Formula & Symmetry & Case & Functional & Work function [eV] \\
\hline
NiRu2Al3 & Cmmm, no. 65 & (131) facet, ISPIN = 1 & DFT-r2SCAN & 4.7 \\